{"formula": "PtNi2Ag3O6", "sg": "C2/m", "case": "(010) surface, 13.5 Å film", "xc": "r2SCAN", "calculated bandgap energy [eV]": 0.00}
{"formula": "In3Ga4As2Sb5", "sg": "P1", "case": "neutral Sb vacancy (site 3 of 5), 28-atom cell, from the pure elements", "xc": "PBEsol", "formation enthalpy [eV]": 2.58}
{"formula": "CdCl₄CuH₈O₄", "sg": "P-1", "xc": "r2SCAN", "calculated maximum gap around the Fermi energy [eV]": 2.258, "calculated E_LUMO − E_HOMO [eV]": 1.492}
{"formula": "BaCuSn(110) surface", "sg": "C2/m", "case": "8.3 Å thin film", "xc": "LDA", "surface energy γ [J/m2]": 1.08}
{"formula": "CuAs7PS7Br", "sg": "P21/c", "case": "Cl substituting for Br, 1 in 4", "xc": "MACE-MPA-0+D3(BJ) (machine-learned potential)", "ΔE_sub [eV]": -0.16}
{"formula": "barium hexafluorostannate (BaSnF₆)", "sg": "Fm-3m", "xc": "HSE06", "calculated bandgap energy [eV]": 8.14}
{"formula": "Ga₂VZr₆", "sg": "P-62m", "xc": "PBEsol", "remark": "without LO-TO splitting", "highest optical phonon frequency at Γ [cm^-1]": 240}
{"formula": "Hf₅Pd₃", "sg": "P4/mmm", "case": "Au_Pd center (site 1 of 2), 1/12 substitution", "xc": "r2SCAN", "remark": "doubtful: the average over energy may be far from the value at the Fermi level itself, and can even change the other way", "DOS within ~0.4 eV of EF [states/eV per atom]": 0.733}
{"formula": "NiCu2Al", "sg": "P4/mmm", "case": "Zn substituting for Al, 25% Zn", "xc": "AM05", "DOS within ~0.4 eV of EF [states/eV per atom]": 0.377}
{"formula": "AlN₆Sc₄Y", "sg": "Cm", "case": "C_N center (next to 1 Al, 3 Sc and 2 Y), 1/12 substitution", "xc": "r2SCAN", "a-axis length [angstrom]": 16.58, "lattice parameter b [angstrom]": 3.194, "cell parameter along the c axis [angstrom]": 5.572, "avg. dopant–NN distance (6 neighbors) [angstrom]": 2.286, "relative change in volume per atom [%]": 0.811}
{"formula": "CaCuMg(100) surface", "sg": "P4/nmm", "case": "4.2 Å thin film", "xc": "PBEsol", "workfunction [eV]": 2.76}
{"formula": "KRbS₄Sb₂(100) surface", "sg": "C2", "case": "11.4 Å thin film", "xc": "r2SCAN+D3(BJ)", "calculated Eg (direct) [eV]": 2.044}
{"formula": "Nb₅S₂", "sg": "P-1", "case": "neutral V_Nb center (4-fold site), 28-atom host supercell", "xc": "HSE06", "DOS within ~0.4 eV of EF [states/eV per atom]": 0.532}
{"formula": "AlAu₂Ti", "sg": "Fm-3m", "case": "Cu_Au center, 1/16 substitution", "xc": "r2SCAN", "DOS within ~0.4 eV of EF [states/eV per atom]": 0.530}
{"formula": "Mg₂NaP₂Rb", "sg": "P4mm", "xc": "PET-OMat-S+D3(BJ) (machine-learned potential)", "compression modulus [GPa]": 27}
{"formula": "B₂MnW₂", "sg": "P4/mbm", "case": "neutral Bᵢ center, 30-atom host supercell", "xc": "HSEsol", "remark": "not the ground state", "DOS within ~0.4 eV of EF [states/eV per atom]": 0.263, "spin polarization near the Fermi level [%]": 7.66, "net μ_spin per cell [μ_B]": 17.43, "maximum local spin moment [μ_B]": 3.220}